Calculations on Li₂PbOsCl₈ (#2) with r²SCAN+rVV10 yield an E_form of -1.30 eV per atom.

With r²SCAN, we obtain for CsRbAlF₆ (#156) an E_form of -3.07 eV per atom.

Calculations on HfPtCuZn (F-43m) with r²SCAN yield an E_form of -0.60 eV per atom.

Calculations on Ca₃V₂Si₄O₁₄ (#15) with r²SCAN+U yield an E_form of -3.13 eV per atom.

With r²SCAN, we obtain for Ca₂MgNi₄As₃ (#115) an E_form of -0.65 eV per atom.

Calculations on K4GaBr7 (C2) with r²SCAN+rVV10 yield an E_form of -1.59 eV per atom.

With r²SCAN+U, we obtain for Ca₅Co₃Si₄O₁₆ (#2) an E_form of -2.93 eV per atom.

With r²SCAN, we obtain for La₆PdGa₂ (#189) an E_form of -0.50 eV per atom.

With r²SCAN+rVV10, we obtain for C15H22O (P21) an E_form of -0.14 eV per atom.

Calculations on Y₂PtAs₂ (#186) with r²SCAN yield an E_form of -1.52 eV per atom.

With r²SCAN, we obtain for Sc₂TaMn₅B₂ (#127) an E_form of -0.26 eV per atom.

With r²SCAN, we obtain for La2CoC (Pmmn) an E_form of -0.11 eV per atom.